[r2SCAN] IrNiLu2 (space group Fm-3m), (111) face, another termination, nonmagnetic calculation: specific surface energy = 1.58 J m⁻²
[HSE06] KVO3·H2O (space group Pna21): calculated band gap E_g = 4.72 eV
[VASP (PBEsol)] Ge:Ga (N_Ga = 10^20.7 cm⁻³, T_growth = 500 °C): log10 of the p-type carrier density in 1/cm³ = 20.70
[r2SCAN] SrTaAsS (space group P63mc), (10-11) surface (remark: may be polar): specific surface energy = 0.84 J m⁻²
[HSE06] B4CO4 (space group I-4): calculated direct gap E_g^dir = 7.35 eV
[PBE+D3] TaTiGaO6 (space group P42nm): magnetization M = 0.00 μB per atom
[RPBE] −1% strained Pt/Pd(111): lowest ΔE for place exchange with the second layer = -0.01 eV, residual of OH from the linear scaling relationship (LSR) = 0.27 eV, dissolution potential (E_diss) = 1.17 V
[r2SCAN+rVV10] Pb2Li4CsCl13 (space group P1): magnetization M = 0.00 μB per atom
[HSE06 with charge correction] sodium–oxygen complex in 25 nm thick Al9Ga10In17N36: trap energy E_T − E_V = 1.092 eV
[HSE06] CsNbB2O6 (space group Pmn21): calculated band gap E_g = 4.82 eV
[r2SCAN] RhAl2GaO6 (space group R-3): ε_∞ (r2SCAN) = 4.59
[r2SCAN] Si: the Si(001) surface with 1 As, 2 B and 1 H added, structure b623df: energy relative to the starting structure = -4.99 eV
[r2SCAN with independent particles and HSE06's gap, at long wavelengths] magnesium thioaluminate (MgAl2S4) (space group I-4), gap: HSE06, wavelength: 589, thickness: 500: static refractive index in the independent-particle approximation = 2.07, Δn(ω→0) in the IPA = 0.006
[r2SCAN+rVV10] Ni2Y2I (space group P-3m1): crystallographic density D_x = 5.68 g/cm^3, energy relative to the most stable decomposition products = 44 meV per atom, E_coh per atom = 4.67 eV/atom, Fermi-level density of states = 0.70 per eV per atom
[r2SCAN] GaCuMg (space group Cmcm): crystallographic density D_x = 5.73 g/cm^3, energy relative to the most stable decomposition products = -14 meV per atom, E_coh per atom = 3.04 eV/atom, Fermi-level density of states = 0.19 per eV per atom
[r2SCAN] AlPdTm (space group Pnma): V/N = 19.1 Å³ per atom